Simulation summary

ZrTiS4 (space group C2/m) by r2SCAN+rVV10 → electron band mass 0.77 m₀
V2FrCl8 (space group C2/m) by r2SCAN+U+rVV10 → atomic volume 32 Å3/atom
VRhMnSe4 (space group P1) by r2SCAN → elastic modulus c44 37.3 GPa, elastic modulus c55 28.1 GPa, elastic modulus c66 40.7 GPa, elastic modulus c14 9.0 GPa, elastic modulus c15 -5.5 GPa, elastic modulus c16 -1.8 GPa
Y3C2Bi (space group P63/mmc) by r2SCAN → perceptual lightness L* 70, CIE 1976 a* coordinate -5, CIELAB b* (+ yellow, − blue) 1, CIELAB chroma C* 5
Y2TiIr4Si3 (space group P-4m2) by r2SCAN → ε_2^inter(0.5 eV) 46, ε_2^inter(0.75 eV) 28, ε_2^inter(1 eV) 28, ε_2^inter(1.25 eV) 21, ε_2^inter(1.5 eV) 15, ε_2^inter(2 eV) 15
CuPd2Y2 (space group C2/m) by r2SCAN → 400–700 nm absorption cross section per volume of a sphere in water in the small-particle limit 20 μm²/μm³, 700–1350 nm absorption cross section per volume of a sphere in water in the small-particle limit 6.3 μm²/μm³
AlGa3IrCa (space group Pmma) by r2SCAN → density of states at the Fermi level 0.20 per eV per atom
HgNaKS2 (space group Cmme) by r2SCAN+rVV10 → NN Hg–S separation 2.33 Å, NN Na–S separation 2.77 Å, NN K–S separation 3.40 Å
Au2SbS2 (space group C2/m) by r2SCAN+rVV10 → atomic volume 24 Å3/atom
Au4Sr (space group C2/m) by r2SCAN → ε_2^inter(3 eV) 6.7, ε_2^inter(5 eV) 5.4
Ba(ClO4)2 (space group Fddd) by r2SCAN → mean Ba Bader volume 23.7 Å³, mean Cl Bader volume 5.2 Å³, mean O Bader volume 14.8 Å³
PuIn2AuO8 (space group C2/m) by r2SCAN shifted to the HSE06 gap → n_∞ 2.34, clamped-ion dielectric permittivity ε(∞) 5.46, refractive index at 589 nm 2.53, long-wavelength birefringence 0.321, birefringence at a wavelength of 589 nm 0.422, photon energy hν at the 1 per micron onset of direct absorption 2.41 eV